Q: What does r2SCAN with HSE06 band edges give for boron on the selenium site (B_Se) in Zn₄SeS₃ in P4̄3m (an ordered alloy, in the growth that favours it most, with chemical potentials relative to the elements of -0.04 eV for B and -1.7 eV for Se) (remark: not checked against measurements)?
A: The formation energy (charge +3, Fermi level at VBM) is 1.29 eV, the formation energy (charge +2, Fermi level at VBM) is 2.47 eV, the formation energy (charge +1, Fermi level at VBM) is 3.35 eV, the formation energy (charge 0, Fermi level at VBM) is 4.43 eV, the formation energy (charge -1, Fermi level at VBM) is 5.62 eV and the formation energy (charge -2, Fermi level at VBM) is 7.94 eV.

Task: estimate the r2SCAN with HSE06 band edges + a polaron self-interaction correction result for yttrium on the magnesium site (Y_Mg) in normal spinel magnesium aluminate (in the growth that favours it most, with chemical potentials relative to the elements of -1.83 eV for Y and -0.74 eV for Mg) (remark: not checked against measurements).
Answer: formation energy (charge 0, Fermi level at VBM) 3.84 eV